First-principles data

formula; space group; method; on-site magnetic moment m_Cu [μ_B]
Cu2 F8 Tl1 Zr1; C2/m, #12; r2SCAN; 0.42